Q: What does DFT-LDA give for ordered AlTe<sub>0.5</sub>Se<sub>0.5</sub> (P6<sub>3</sub>mc)?
A: The E<sub>f</sub> is -0.47 eV atom⁻¹.

Q: What does DFT (PBEsol) give for NiSn<sub>2</sub>P<sub>3</sub> (Cm)?
A: The E<sub>f</sub> is -0.12 eV atom⁻¹.